With LAK on r²SCAN geometries, we obtain for a Zn atom (bonded to 4 O; 3.95 Å from the defect) at an O vacancy (charge +2; the missing O was bonded to 1 Ga and 2 Zn; nearest metals Zn at 2.2 Å, Zn at 2.3 Å, Ga at 2.7 Å, Ga at 3.1 Å and Zn at 3.3 Å) in amorphous Ga-Zn mixed oxide with a molar Ga-to-Zn ratio of 1:5 (remark: such values missed their lab check; a learned potential made the glass; includes a lasting rearrangement of the glass) a zinc-67 quadrupolar coupling C_Q of -26.4 MHz.